Simulation summary

Task: estimate the r2SCAN result for KCN [Imm2].
Answer: atomic volume 23 Å3/atom

Task: estimate the r2SCAN result for SrSnP2Se6 [P21].
Answer: atomic volume 27 Å3/atom

Task: estimate the HSE06 result for Nb2TeSeBr6 [P2].
Answer: calculated bandgap 1.6 eV

Task: estimate the r2SCAN result for ReGa4 [Im-3m].
Answer: density 8.11 g/cm3, formation energy with respect to competing phases -68 meV atom⁻¹, energy of cohesion 3.92 eV/atom and N(EF) 0.36 per eV per atom

Q: What does r2SCAN give for KTlO2 (potassium thallium oxide) [R-3m]?
A: The decomposition energy per O2 released is 2.84 eV per molecule and the first-stage gravimetric O2 release capacity is 5.8 %.

Task: estimate the PBE result for Sc2HfCo intermetallic [Cmcm].
Answer: ΔHf -0.2 eV/atom

Task: estimate the r2SCAN+rVV10 result for TaPO2N2 [Cc].
Answer: ΔHf -1.7 eV/atom

Task: estimate the r2SCAN+U result for AgCrO(SO4) [C2/c].
Answer: ΔHf -1.5 eV/atom